Simulation summary

formula & symmetry & theory & computed lowest direct bandgap [eV] \\
\hline
ordered In0.6Al0.2Ga0.2As & Cm, #8 & GGA-PBE & 0.149 \\
2H-WTe2 & - & vdW-DF-cx & 1.057 \\